First-principles data

| formula | space group | case | theory | result |
|---|---|---|---|---|
| HfZrMoCu | F-43m | - | LDA | D(E) averaged from about 0.2 eV below to about 0.2 eV above EF 0.696 states/eV per atom; mean carrier speed at the Fermi energy 4.332 10⁵ m/s |
| BaSrZn | F-43m | - | MS-B86bl | D(E) averaged from about 0.2 eV below to about 0.2 eV above EF 1.525 states/eV per atom; mean carrier speed at the Fermi energy 2.725 10⁵ m/s |
| B₄GaP₄Sb | #44 | - | optB88-vdW | D(E) averaged from about 0.2 eV below to about 0.2 eV above EF 0.025 states/eV per atom |
| FeB | P-6m2 | +1.5% biaxial strain in the (11-20) plane | PBEsol | D(E) averaged from about 0.2 eV below to about 0.2 eV above EF 0.468 states/eV per atom; mean carrier speed at the Fermi energy 3.442 10⁵ m/s; strain energy 6.821 meV atom⁻¹; mean in-plane normal stress in the tension-positive convention 9.055 GPa |
| Ge₅Pb₃ | #38 | biaxial ε∥ = +1.5%, (010) plane | HSEsol+SOC | D(E) averaged from about 0.2 eV below to about 0.2 eV above EF 0.094 states/eV per atom; strain energy 3.902 meV atom⁻¹; mean in-plane normal stress in the tension-positive convention 1.456 GPa |
| MgMn₂Sc₃ | #123 | - | PBEsol+SOC | D(E) averaged from about 0.2 eV below to about 0.2 eV above EF 1.240 states/eV per atom; largest on-site spin moment 1.828 μ_B; magnitude of the largest atomic orbital magnetic moment 0.016 μ_B |
| GaTa₃ | #59 | - | LDA (VWN) | D(E) averaged from about 0.2 eV below to about 0.2 eV above EF 0.821 states/eV per atom |
| HfTa₂W₃ | #38 | at the lattice parameters of TiTa₂W₃ | PBEsol | D(E) averaged from about 0.2 eV below to about 0.2 eV above EF 0.852 states/eV per atom; direction-averaged Drude plasma frequency 6.928 eV; direction-averaged ρλ 6.631 10⁻¹⁶ Ω m² |
| Ag₂RuW | #40 | - | r²SCAN | D(E) averaged from about 0.2 eV below to about 0.2 eV above EF 0.496 states/eV per atom |
| Li3Zn | Fm-3m | - | r²SCAN | D(E) averaged from about 0.2 eV below to about 0.2 eV above EF 0.429 states/eV per atom; mean carrier speed at the Fermi energy 7.954 10⁵ m/s; direction-averaged Drude plasma frequency 6.965 eV; direction-averaged ρλ 8.991 10⁻¹⁶ Ω m² |
| BaMg₄Sr | #216 | - | mBEEF | D(E) averaged from about 0.2 eV below to about 0.2 eV above EF 0.861 states/eV per atom |
| IrMo | #123 | - | LDA | D(E) averaged from about 0.2 eV below to about 0.2 eV above EF 0.506 states/eV per atom; mean carrier speed at the Fermi energy 7.607 10⁵ m/s |
| Al₃CoNiRu | #99 | biaxial ε∥ = +1%, (110) plane | PBEsol | D(E) averaged from about 0.2 eV below to about 0.2 eV above EF 0.406 states/eV per atom; strain energy 2.991 meV atom⁻¹; mean in-plane normal stress in the tension-positive convention 3.902 GPa |
| AlCd₄InPt₂ | #187 | - | r2SCAN+SOC | D(E) averaged from about 0.2 eV below to about 0.2 eV above EF 0.209 states/eV per atom |
| GaGePt | #216 | - | HSE06 | D(E) averaged from about 0.2 eV below to about 0.2 eV above EF 0.267 states/eV per atom; mean carrier speed at the Fermi energy 11.59 10⁵ m/s |
| Al₃MoY₄ | #139 | - | r²SCAN | D(E) averaged from about 0.2 eV below to about 0.2 eV above EF 0.608 states/eV per atom |
| Mg₅Y | #65 | shear strain of +3.6% between the [001] and [100] directions | LDA | D(E) averaged from about 0.2 eV below to about 0.2 eV above EF 0.622 states/eV per atom; strain energy 3.360 meV atom⁻¹; shear stress τ 1.289 GPa |
| Cl₆PdPt | #148 | - | r2SCAN+rVV10+SOC | D(E) averaged from about 0.2 eV below to about 0.2 eV above EF 0.872 states/eV per atom |
| VMoN | P4/nmm | on the lattice of TaMoN | optB88-vdW | D(E) averaged from about 0.2 eV below to about 0.2 eV above EF 0.795 states/eV per atom |
| L12 Cu3Al | Pm-3m | - | LDA | D(E) averaged from about 0.2 eV below to about 0.2 eV above EF 0.291 states/eV per atom; mean carrier speed at the Fermi energy 10.64 10⁵ m/s |
| Cd₂PbPtSr | #107 | - | r2SCAN+SOC | D(E) averaged from about 0.2 eV below to about 0.2 eV above EF 0.519 states/eV per atom |
| Zr8CN | Fm-3m | - | HSE06 | D(E) averaged from about 0.2 eV below to about 0.2 eV above EF 0.821 states/eV per atom; VRH shear modulus G 72.42 GPa; E_Hill 184.6 GPa; elastic tensor component C11 217.0 GPa; elastic tensor component C12 96.28 GPa; elastic tensor component C44 81.81 GPa |
| B20 AlPt | #198 | biaxial ε∥ = -1.6%, (111) plane | PBEsol+SOC | D(E) averaged from about 0.2 eV below to about 0.2 eV above EF 0.204 states/eV per atom |
| AsCu₃Te₄ | #121 | uniaxially strained by +1% along [100] | r²SCAN | D(E) averaged from about 0.2 eV below to about 0.2 eV above EF 0.326 states/eV per atom; strain energy 0.376 meV atom⁻¹; σ (uniaxial, tension positive) 0.433 GPa |